Compound; Case; Theory; Remark; C-H bond length in the transition state (breaking bond) [Å]; Modulus of the imaginary harmonic frequency of the transition structure on a rigid slab [1/cm]; Total net Bader charge of the adsorbed species in the TS geometry [e]; ZPE correction to the forward barrier [eV]
dissociation of adsorbed CH3CH2I to adsorbed CH3CHI and H on Ir(111) with 3.1 preadsorbed acetylacetonate ligands per nm²; 1.61 nm² cell, acac: acetylacetonate; rev-vdW-DF2; "the layer has a lower arrangement that the search missed; the layer rearranges into a higher form than its reference, and a lower one may exist; the search may have missed a lower arrangement of the layer"; 1.32; 443; 0.16; -0.15